First-principles data

compound & symmetry & functional & mean atomic volume [Å^3/atom] \\
\hline
Al6 As1 P5 & #21 & r²SCAN & 20.9 \\